Simulation summary

## Ag2In2Sn(100) [P4/mbm], 16.4 Å film
optB86b-vdW results
computed band gap: 0.0 eV

## MnRe3Al2 [Amm2]
r2SCAN meta-GGA results
density of states within about 0.4 eV of the Fermi level: 0.519 states/eV per atom
energy of mixing from Mn2Al and Re2Al in the I4/mmm structure: 30.36 meV/atom

## ScV2Ga4 [I4/mmm]
WC results
density of states within about 0.2 eV of the Fermi level: 0.516 states/eV per atom

## AuGeAs2 [I-42d], neutral Ge vacancy defect, 32-atom cell, from the pure elements
DFT (PBEsol) results
formation energy: 1.9 eV

## paramontroseite VO2 [Pnma], H substituting for O (site 1 of 2), 1 in 16
r2SCAN meta-GGA results
substitution energy: 3.7 eV

## Cs2TaClBr5 [I4mm], vanadium substituting for Ta, 1 in 4
DFT (PBEsol) results
density of states within about 0.4 eV of the Fermi level: 0.504 states/eV per atom
spin polarisation near the Fermi level: 60.81 %
net spin moment of the cell: 4 μB
largest spin moment on one atom: 1.919 μB

## CoPt2Ni [I4/mmm]
r2SCAN meta-GGA results
formation energy: -0.1 eV per atom

## NaLi2AsO4(010) [Pmn2_1], 10.4 Å film
HSE06 hybrid DFT results
mean distance to the nearest neighbour: 1.809 Å
distance between the film's outermost nuclei: 8.442 Å
shortest distance between two atoms: 1.674 Å

## BaAuSn, film with its surfaces parallel to the (100) planes, about 10 Å thick (on the ordered crystal's own axes), with Pb for the outermost Sn
HSE06 hybrid DFT results
work function: 3.1 eV

## Ti2Al3 [P4/m], (110) surface, 8.9 Å film
DFT (PBEsol) results
surface energy: 2.4 J/m²

## CdSnTe2 [P4/mmm]
M06-SX results
computed band gap: 0.0 eV

## potassium bichromate (K2Cr2O7) [C2/c]
HSE06 hybrid DFT results
computed widest gap near the Fermi level: 4.398 eV
computed gap between filled and empty levels: 4.398 eV